Simulation summary

Q: What does PBEsol on r2SCAN geometries give for dissolved Co in OsAl (space group #221) (rich limits from the elemental reference phases or the onset of spontaneous vacancy formation, neglecting secondary compound phases) (remark: the same calculation in r2SCAN missed its lab check; this route is in doubt)?
A: The Q (V_Os mechanism, equilibrium, Os-rich, from the most stable site) is 4.27 eV, the equilibrium activation energy for diffusion by the Al vacancy mechanism, relative to its most stable site (Os-rich limit) is 7.23 eV, the equilibrium activation energy for diffusion by the Os vacancy mechanism, relative to its most stable site (Al-rich limit) is 3.56 eV and the Q (V_Al mechanism, equilibrium, Al-rich, from the most stable site) is 9.35 eV.